{"formula": "LiNbO3-type ZnGeO3", "sg": "R3c", "case": "-1% uniaxial strain along [11-20]", "xc": "r2SCAN+D3(BJ)", "mean high-frequency relative permittivity": 4.274, "n_avg (long-wavelength limit, mean over directions)": 2.067}